Task: estimate the rev-vdW-DF2 result for the reaction NiCpN* → Ni(Cp)* + N* on Al-terminated Ni2Al3(10-11) (remark: this method puts whole depositions too far uphill).
Answer: reaction energy with each species adsorbed separately -1.73 eV

Task: estimate the DFT (PBEsol) result for an adsorbed W monomer on a pseudomorphic Pt double layer on Ru(0001) (remark: the same calculation in r2SCAN+rVV10 missed its lab check on metal adatoms; the adatom is metastable, as it's lower once it enters or rearranges the surface; the added element's arrangement is assumed).
Answer: adsorption energy relative to the free atom (negative = bound) -6.460 eV

Q: What does HSE06 on r²SCAN geometries give for decohesion between adjacent (100) planes in boron nitride (BN) (#216) (with a stepped cut in a cell of 5.11 × 5.11 Å) (remark: not checked against measurements; may depend on the slab's thickness)?
A: The relaxed W_sep (two-surface total, lowest-energy r2SCAN geometry found) is 9.95 J/m2.

Q: What does HSE06-D3(BJ) on r²SCAN+rVV10 geometries give for one H atom on free-standing 1H-MoS2 monolayer doped with one O on an upper-face S site (remark: r2SCAN+rVV10 missed the one such barrier measured; partly strain, at r2SCAN+rVV10's lattice constant)?
A: The energy at the translocation transition state referenced to the gas-phase atom is 0.16 eV, the saddle-point energy for passage through the sheet, referenced to ½ H2 is 2.42 eV and the transition-state energy for passing through, relative to an adatom on the pristine sheet is 0.93 eV.